First-principles data

## HfO2 (Pca21), Zr on Hf's site next to interstitial O
DFT-r2SCAN results
remark: the host may rearrange around Zr_Hf–O_i(+2)
metastable transition level above valence band (+2/+1): 0.02 eV

## baddeleyite (zirconium(IV) oxide), complex formed by an interstitial hydrogen atom and fluorine at the oxygen position
DFT-r2SCAN results
metastable transition level above valence band (+2/+1): 4.07 eV
metastable transition level above valence band (+1/0): 1.91 eV

## alpha-aluminum(III) oxide (R-3c), complex formed by a native oxygen interstitial and a native oxygen interstitial
DFT-r2SCAN results
metastable transition level above valence band (0/-1): 3.61 eV
metastable transition level above valence band (-1/-2): 2.84 eV
metastable transition level above valence band (-2/-3): 4.12 eV